Computed values

crystal & symmetry & system & functional & remark & surface energy [J/m²] & experiment \\
\hline
Li5Sn2 & R-3m & (0001) surface, 13.2 Å film & PBE+SOC & doubtful: it includes the strain energy of another functional's geometry & 0.71 & - \\
KMgSb & P63mc & (10-10) surface, 4.2 Å film & MACE-MPA-0 (machine-learned potential) & - & 0.43 & - \\
hexagonal InBi (indium monobismuthide) & P63/mmc & (11-20) slab, 8.7 Å slab & LDA & doubtful: it includes the strain energy of another functional's geometry & 0.52 & - \\
galena (lead monosulfide) & - & (001) slab, 9.0 Å slab & PBE & - & 0.24 & - \\
Ni2Ge & P63/mmc & (11-20) surface, 7.9 Å film & PBE & doubtful: it includes the strain energy of another functional's geometry & 1.11 & - \\
B2 CoFe & Pm-3m & (110) surface, 4.0 Å film & PBE & doubtful: it includes the strain energy of another functional's geometry & 2.23 & - \\
orthorhombic Au1 La1(010) slab & Cmcm & 11.4 Å slab & PET-OMAD-S (machine-learned potential) & - & 0.61 & - \\
Cd4HgS5 & I-4m2 & (100) surface, 8.4 Å film & PET-OMAD-S (machine-learned potential) & - & 0.37 & - \\
orthorhombic O4 Ta1 V1(100) slab & Cmmm & 9.8 Å slab & PBEsol & - & 1.16 & - \\
CaF2-type nickel disilicide(110) slab & - & 17.3 Å slab & PET-OMat-S (machine-learned potential) & - & 1.09 & - \\
monoclinic Co2 Fe1 Ni2(100) slab & C2/m & 3.5 Å slab & MACE-MPA-0 (machine-learned potential) & - & 2.44 & - \\
trigonal ordered Mg0.5Zn0.5O(11-20) slab & P3m1 & 6.6 Å slab & r²SCAN+rVV10 & doubtful: it includes the strain energy of another functional's geometry & 1.42 & - \\
tetragonal SiO2 (silicon(IV) oxide) & I-4 & (110) slab, 12.5 Å slab & PBE & - & 1.59 & SiO2 (amorphous): mean surface energy 0.26 J/m² (296 K, total surface energy (enthalpy), heat of solution) \\
hexagonal Pt2 Si3(11-20) slab & P63/mmc & 7.9 Å slab & PET-OMat-S (machine-learned potential) & - & 1.12 & - \\
HfZrCN & R3m & (11-20) surface, 8.1 Å film & PBE & doubtful: it includes the strain energy of another functional's geometry & 3.09 & - \\
monoclinic Ni3 Pt1(001) slab & C2/m & 8.5 Å slab & MEAM (force field) & - & 1.70 & - \\
bcc molybdenum(001) slab & - & 6.3 Å slab & LDA & doubtful: it includes the strain energy of another functional's geometry & 3.81 & Mo (Im-3m): mean surface energy 1.96 J/m² (solid-vapor, at the melting point) \\
CdSb & Pbca & (010) surface, 12.2 Å film & PET-MAD-S 1.6 (machine-learned potential) & - & 0.44 & - \\
body-centered cubic columbium(110) slab & - & 11.7 Å slab & PBE & - & 2.10 & Nb (Im-3m): mean surface energy 2.1 J/m² (high temperature, near melting point) \\
zinc-blende gallium(III) antimonide(110) slab & - & 17.6 Å slab & r2SCAN & doubtful: it includes the strain energy of another functional's geometry & 0.56 & - \\
body-centered tetragonal zinc monoxide(100) slab & - & 8.3 Å slab & PET-OMat-S+D3(BJ) (machine-learned potential) & - & 0.82 & - \\
cubic Cd1 H2(111) slab & Fm-3m & 11.7 Å slab & r2SCAN & doubtful: the cells may differ in a second way, such as a distortion that only some of them made, so their differences needn't come from the stated change & -0.28 & - \\
CdMnS2 & Pmn21 & (100) surface, 4.1 Å film & PBEsol & doubtful: it includes the strain energy of another functional's geometry & 0.48 & - \\
cubic dimagnesium stannide(111) slab & - & 11.7 Å slab & PBE & doubtful: it includes the strain energy of another functional's geometry & 0.44 & - \\